First-principles data

According to LDA, gold on the platinum site (Au_Pt) in PtSi3Y2 (P6/mmm, no. 191) (1-in-4 replacement) has a DOS near EF (about ±0.4 eV) of 0.337 states/eV per atom.

At the r²SCAN+SOC level, the neutral titanium vacancy (V_Ti) in N4TiZr3 (Cmmm, no. 65) (32 atoms/cell) shows a DOS near EF (about ±0.4 eV) of 0.309 states/eV per atom.

At the HISS level, nickel on the platinum site (Ni_Pt) (4-fold site) in AgPt3Sn4Sr2 (P-4m2, no. 115) (1-in-12 replacement) shows a DOS near EF (about ±0.4 eV) of 0.353 states/eV per atom.

According to r²SCAN+SOC, NbSeI (F-43m) has a DOS near EF (about ±0.4 eV) of 0.663 states/eV per atom.

According to r²SCAN+rVV10, phosphorus on the sulfur site (P_S) (site 5 of 6) in NbS6SnV (P3m1, no. 156) (P doping level: 16.7%) has a DOS near EF (about ±0.4 eV) of 0.349 states/eV per atom, a spin polarization near the Fermi level of 59.95 %, a net spin magnetisation per cell of 1.045 Bohr magnetons and a maximum local spin moment of 1.299 Bohr magnetons.

At the PBEsol level, the neutral gold vacancy (V_Au) (next to 6 Au, 2 Ga and 4 Y) in Au7Ga4Y3 (P-1, no. 2) (28 atoms/cell) (remark: doubtful: a label or description may not fit the structure that was computed) shows a DOS near EF (about ±0.4 eV) of 0.461 states/eV per atom.

According to LDA, a neutral Zr vacancy in ScZr3N (Pm-3m) (35-atom cell) has a DOS near EF (about ±0.4 eV) of 0.960 states/eV per atom.

According to r2SCAN, yttrium on the zirconium site (Y_Zr) (site 1 of 2) in B2Co3Zr (R-3m, no. 166) (1-in-6 replacement) has a DOS near EF (about ±0.4 eV) of 0.537 states/eV per atom.

According to PBEsol, zinc on the gallium site (Zn_Ga) in C2GaPZr4 (P-6m2, no. 187) (1-in-4 replacement) has a DOS near EF (about ±0.4 eV) of 0.487 states/eV per atom.

According to r2SCAN, rhenium on the cobalt site (Re_Co) in L12-ordered CoPt3 (1-in-8 replacement) has a DOS near EF (about ±0.4 eV) of 0.749 states/eV per atom, a spin polarization near the Fermi level of -12.08 %, a net spin magnetisation per cell of 21.68 Bohr magnetons and a maximum local spin moment of 2.344 Bohr magnetons.

At the HSE12s level, CrPTi (P-62m, no. 189) shows a DOS near EF (about ±0.4 eV) of 0.411 states/eV per atom.

According to BLYP, a neutral tin-on-calcium antisite (Sn_Ca) in Ca2Ga4SnZn3 (P-4m2, no. 115) (30 atoms/cell) has a DOS near EF (about ±0.4 eV) of 0.270 states/eV per atom.

According to WC, La4SbTe7 (P-4m2, no. 115) (remark: doubtful) has a DOS near EF (about ±0.4 eV) of 0.213 states/eV per atom.

At the PBEsol level, a neutral Co-on-Hf antisite (next to 12 Co, 3 Hf and 1 Nb) in Hf3NbCo8 (R3m) (36-atom cell) shows a DOS near EF (about ±0.4 eV) of 1.347 states/eV per atom, a spin polarization near the Fermi level of -21.00 %, a net spin magnetisation per cell of 10.1 Bohr magnetons and a maximum local spin moment of 1.009 Bohr magnetons.

At the LDA level, AlGe5Ni4Ta2 (I4/mmm, no. 139) shows a DOS near EF (about ±0.4 eV) of 0.476 states/eV per atom.

According to AM05, In3Pt2 (P-3m1, no. 164) has a DOS near EF (about ±0.4 eV) of 0.235 states/eV per atom.

According to MS-B86bl, a neutral titanium-on-zirconium antisite (Ti_Zr) in N2TiZr (I4_1/amd, no. 141) (32 atoms/cell) has a DOS near EF (about ±0.4 eV) of 0.423 states/eV per atom.

According to PBEsol, arsenic on the germanium site (As_Ge) (site 1 of 3) in AlBa2Ge4Mg3 (P-4m2, no. 115) (As doping level: 25%) has a DOS near EF (about ±0.4 eV) of 0.235 states/eV per atom.

At the PBEsol level, a 2D sheet of C5Ge2Si3 shows a DOS near EF (about ±0.4 eV) of 0.133 states/eV per atom.

According to PBEsol, Mo2RuV3 (Cmmm, no. 65) has a DOS near EF (about ±0.4 eV) of 0.626 states/eV per atom, a shear modulus (VRH average) of 106.0 GPa, an E_Hill of 279.3 GPa, a Hill-averaged Poisson ratio of 0.318, a polycrystalline longitudinal sound velocity of 6.641 km s⁻¹ and a polycrystalline shear wave velocity of 3.429 km s⁻¹.

According to HISS, neutral carbon in an interstitial position (C_i) in BFeIr (Fdd2, no. 43) (24 atoms/cell) has a DOS near EF (about ±0.4 eV) of 0.199 states/eV per atom, a spin polarization near the Fermi level of -9.25 %, a net spin magnetisation per cell of 22.88 Bohr magnetons and a maximum local spin moment of 3.264 Bohr magnetons.

At the HISS level, bismuth on the silicon site (Bi_Si) (next to 1 Rh, 1 Si and 7 Y) in RhSi3Y3 (P-1, no. 2) (1-in-12 replacement) shows a DOS near EF (about ±0.4 eV) of 0.382 states/eV per atom.

At the r²SCAN+rVV10 level, TaMo2CrN2 (P4mm) shows a DOS near EF (about ±0.4 eV) of 0.367 states/eV per atom, a spin polarization near the Fermi level of 18.28 % and a maximum local spin moment of 2.356 Bohr magnetons.

At the r2SCAN level, Co substituting for Cu (site 3 of 6) in AgCu2 (Cm) (1 in 24) shows a DOS near EF (about ±0.4 eV) of 0.297 states/eV per atom, a spin polarization near the Fermi level of -4.05 %, a net spin magnetisation per cell of 1.978 Bohr magnetons and a maximum local spin moment of 1.959 Bohr magnetons.

At the r²SCAN+SOC level, a neutral Sr-on-La antisite (site 3 of 3) in SrLa3Au4 (P4/mmm) (32-atom cell) shows a DOS near EF (about ±0.4 eV) of 0.698 states/eV per atom.

According to vdW-DF-cx, the neutral germanium vacancy (V_Ge) (6-fold site) in Ge4HfNi6 (P-6m2, no. 187) (33 atoms/cell) has a DOS near EF (about ±0.4 eV) of 0.558 states/eV per atom.

According to PBEsol, sodium on the lithium site (Na_Li) in F6LiW (Fm-3m, no. 225) (1-in-4 replacement) (remark: doubtful: the average over energy may be far from the value at the Fermi level itself, and can even change the other way) has a DOS near EF (about ±0.4 eV) of 1.011 states/eV per atom.

At the EV93 level, phosphorus on the oxygen site (P_O) (next to 1 Nb and 2 V) in NbO4V (I-4m2, no. 119) (1-in-20 replacement) shows a DOS near EF (about ±0.4 eV) of 0.315 states/eV per atom, a spin polarization near the Fermi level of 71.76 %, a net spin magnetisation per cell of 6.498 Bohr magnetons and a maximum local spin moment of 1.794 Bohr magnetons.

According to MS-B86bl, the neutral indium vacancy (V_In) (site 3 of 3) in In8RhSc2 (P4/mmm, no. 123) (33 atoms/cell) has a DOS near EF (about ±0.4 eV) of 0.395 states/eV per atom.

According to r2SCAN, nickel on the indium site (Ni_In) in rock salt indium arsenide (Fm-3m, no. 225) (1-in-16 replacement) has a DOS near EF (about ±0.4 eV) of 0.476 states/eV per atom.

At the PBEsol level, silver on the palladium site (Ag_Pd) in GaHf4Pd (P4/mcc, no. 124) (1-in-4 replacement) shows a DOS near EF (about ±0.4 eV) of 1.050 states/eV per atom.

At the r2SCAN level, gallium on the germanium site (Ga_Ge) in Heusler Co2FeGe (1-in-8 replacement) shows a DOS near EF (about ±0.4 eV) of 0.203 states/eV per atom, a spin polarization near the Fermi level of 51.96 %, a net spin magnetisation per cell of 47 Bohr magnetons and a maximum local spin moment of 3.120 Bohr magnetons.